DFT results

With r²SCAN+D3(BJ), we obtain for ZnN6 [P21/c] (+1.5% biaxial strain in the (100) plane) a lowest zone-center optical phonon frequency (negative if imaginary) of 30.95 cm⁻¹.
Measurements on Al0.5In0.5P (alloy, F-43m) find a smallest direct gap of 2.61 eV (film, 6e+17 carriers per cm³, p-type cladding layer in laser structure, photoreflectance). With DFT-HSE06, we obtain for InAlP2 [P-4m2] (at 1 GPa) a calculated lowest direct bandgap of 2.115 eV.
With r²SCAN+D3(BJ), we obtain for ZrTiSnSe6 [P3m1] a lowest zone-center optical phonon frequency (negative if imaginary) of 19.48 cm⁻¹.
Calculations on Zn4TaPN6 [Cm] with DFT-HSE06 (remark: without LO-TO splitting) yield a highest optical phonon frequency at Γ of 922 cm⁻¹.
Calculations on Sr3InPO3 [P63/mmc] with DFT-r2SCAN (remark: doubtful) yield a mh* (harmonic average over directions) of 1.034 m0.
Calculations on PbMg4SeTe4 [I4/mmm] with DFT-r2SCAN (remark: without LO-TO splitting) yield a highest optical phonon frequency at Γ of 215 cm⁻¹.
With DFT-PBEsol, we obtain for InGaAl2N4 [R-3m] (+2% biaxial strain in the (0001) plane, other dimensions held) an energy relative to the unstrained structure of 13.48 meV/atom and an average in-plane stress (tensile positive) of 10.86 GPa.
With PET-MAD-S 1.6 (machine-learned potential), we obtain for RbSnAs [R3m] an elastic stiffness c44 of 20.71 GPa, a Poisson's ratio (Voigt–Reuss–Hill average) of 0.215, a polycrystalline longitudinal sound velocity of 3.503 km/s, a vt (polycrystal) of 2.109 km/s and a Debye characteristic temperature from elastic data of 215.3 K.